DFT results

the (010) CrIrNi surface in No. 11 (8.3 Å thick film) was studied in TM, where its DOS within ~0.2 eV of EF equals 1.021 states/eV per atom.
Within v2-sregTM, Cd4FeOSe4 in No. 82 is found to have a DOS within ~0.2 eV of EF of 0.155 states/eV per atom, a spin polarization near the Fermi level of -97.40 % and a largest atomic spin magnetic moment of 3.333 μB.
the (100) SrCa4Au2 surface in No. 11 (7.6 Å thick film) was studied in HSE12s+SOC, where its DOS within ~0.2 eV of EF equals 0.623 states/eV per atom.
the (001) RhPt surface in No. 129 (7.7 Å thick film) was studied in HSE06, where its DOS within ~0.2 eV of EF equals 0.652 states/eV per atom.
Within PBEsol, Nb4Ru5Zn in No. 123 is found to have a DOS within ~0.2 eV of EF of 0.986 states/eV per atom.
the (100) Sc2MnGe2 surface in No. 127 (9.8 Å thick film) was studied in PBEsol (remark: not the ground state), where its DOS within ~0.2 eV of EF equals 0.928 states/eV per atom, its spin polarization near the Fermi level equals -33.76 % and its largest atomic spin magnetic moment equals 3.352 μB.
Within r2SCAN, the (110) surface of La2NiGa6 in Fm-3m (6.2 Å film) is found to have a DOS within ~0.2 eV of EF of 0.619 states/eV per atom.
the (100) TaNb6 surface in No. 139 (4.9 Å thick film) was studied in HISS, where its DOS within ~0.2 eV of EF equals 0.697 states/eV per atom.
Within LDA, HfZrTaSe6 in No. 146 is found to have a DOS within ~0.2 eV of EF of 0.414 states/eV per atom.
Within HSE06, the (001) surface of Hf2PtGa2 in C2/m (8.6 Å film) is found to have a DOS within ~0.2 eV of EF of 0.369 states/eV per atom.
YNi4GaAl2 in R-3m was studied in PBEsol, where its DOS within ~0.2 eV of EF equals 0.429 states/eV per atom.
Within r2SCAN, the (110) manganese aluminum surface in No. 221 (10.3 Å thick film) is found to have a DOS within ~0.2 eV of EF of 0.510 states/eV per atom, a spin polarization near the Fermi level of -29.43 % and a largest atomic spin magnetic moment of 3.887 μB.
Within r2SCAN, the (110) YMnAu4 surface in No. 123 (5.0 Å thick film) (remark: doubtful) is found to have a DOS within ~0.2 eV of EF of 0.530 states/eV per atom and a spin polarization near the Fermi level of -26.37 %.
Within r2SCAN, the (100) surface of CaNi2SiAs in I4mm (6.0 Å film) is found to have a DOS within ~0.2 eV of EF of 0.589 states/eV per atom.
MnPdS2 in No. 166 was studied in vdW-DF-C09, where its DOS within ~0.2 eV of EF equals 0.581 states/eV per atom, its average vF equals 2.951 10⁵ m/s, its spin polarization near the Fermi level equals 38.02 % and its largest atomic spin magnetic moment equals 1.999 μB.
the (11-20) PdNi3GeSi surface in No. 156 (5.9 Å thick film) was studied in r2SCAN, where its DOS within ~0.2 eV of EF equals 0.649 states/eV per atom.
Within HSE06, the (010) Ca2Zn3Ge surface in No. 26 (7.7 Å thick film) (remark: doubtful) is found to have a DOS within ~0.2 eV of EF of 0.470 states/eV per atom.
The (100) surface of WMnNi2 in I4/mmm (3.5 Å film) was studied in r2SCAN, where its DOS within ~0.2 eV of EF equals 0.883 states/eV per atom, its spin polarization near the Fermi level equals -19.66 % and its largest atomic spin magnetic moment equals 3.889 μB.
A slab model of the (100) surface of BaPdInSn2 (roughly 10 angstroms thick, using the ordered phase's crystallographic axes, outermost indium atoms replaced by cadmium) was studied in r2SCAN (remark: doubtful), where its DOS within ~0.2 eV of EF equals 0.389 states/eV per atom.
Within optB88-vdW, a sheet of Mo2ReSSe5 in Cm (1 layer) (remark: doubtful: the average over energy may be far from the value at the Fermi level itself, and can even change the other way) is found to have a DOS within ~0.2 eV of EF of 0.616 states/eV per atom.
the (100) V4Al3 surface in No. 139 (6.2 Å thick film) was studied in r2SCAN, where its DOS within ~0.2 eV of EF equals 0.751 states/eV per atom.
the (010) Sc3GeTe2 surface in No. 70 (8.5 Å thick film) was studied in PBEsol, where its DOS within ~0.2 eV of EF equals 0.390 states/eV per atom.
the (001) SrCuMnTe3 surface in No. 11 (9.0 Å thick film) was studied in r2SCAN, where its DOS within ~0.2 eV of EF equals 0.464 states/eV per atom, its spin polarization near the Fermi level equals 81.03 % and its largest atomic spin magnetic moment equals 4.356 μB.
Within PBEsol, Zr6PdSe2 in No. 189 is found to have a DOS within ~0.2 eV of EF of 0.570 states/eV per atom, an isotropic shear modulus μ (Hill approximation) of 60.30 GPa, a Young's modulus (Voigt–Reuss–Hill average) of 156.9 GPa, an elastic stiffness constant C11 of 211.0 GPa, an elastic stiffness constant C12 of 90.40 GPa and an elastic stiffness constant C13 of 97.24 GPa.
Within rev-vdW-DF2, Pd2AgSn in No. 225 is found to have a DOS within ~0.2 eV of EF of 0.399 states/eV per atom and an average vF of 9.010 10⁵ m/s.
the (10-10) Mo3Co3Al2 surface in No. 155 (10.0 Å thick film) was studied in r2SCAN, where its DOS within ~0.2 eV of EF equals 0.921 states/eV per atom.
the (11-20) Ti4AlSiN2 surface in No. 187 (7.4 Å thick film) was studied in r2SCAN, where its DOS within ~0.2 eV of EF equals 0.587 states/eV per atom.
Within MS-PBEl, the (010) NbV2W3Mo6 surface in No. 65 (4.7 Å thick film) is found to have a DOS within ~0.2 eV of EF of 1.401 states/eV per atom.
the (100) Ba2TaAs3 surface in No. 63 (12.8 Å thick film) was studied in HISS (remark: doubtful), where its DOS within ~0.2 eV of EF equals 0.254 states/eV per atom.
Within r2SCAN, the (10-10) Zr3Ir2PdAl3 surface in No. 189 (6.2 Å thick film) is found to have a DOS within ~0.2 eV of EF of 0.882 states/eV per atom.
Within PBEsol, the (110) surface of Mg5PdCu4 in P4/mmm (8.8 Å film) is found to have a DOS within ~0.2 eV of EF of 0.386 states/eV per atom.
The (110) surface of Rh2Cu5 in C2/c (8.3 Å film) was studied in r²SCAN+D3(BJ), where its DOS within ~0.2 eV of EF equals 1.006 states/eV per atom.